DFT results

## trigonal SiO₂(101̄0)/MgSb₂O₆(101) heterostructure
r2SCAN+rVV10 with HSE06 band edges results
valence-band offset (film minus the substrate): -1.47 eV
conduction-band offset (film minus the substrate): 3.12 eV